DFT results

At the BLYP level, Sn₂Mo (Fddd, #70) (remark: doubtful: it includes the strain energy of another functional's geometry) shows an E_form of 0.3 eV atom⁻¹.

At the optPBE-vdW level, AlGa₃N₃Sb (Pm, #6) (remark: doubtful: it includes the strain energy of another functional's geometry) shows an E_form of -0.4 eV atom⁻¹.